Computed values

BaSrAu4Ag2Zn4 [C2/m] was studied in r2SCAN, where its lowest zone-centre optic mode frequency (negative when imaginary) equals 43.00 cm⁻¹.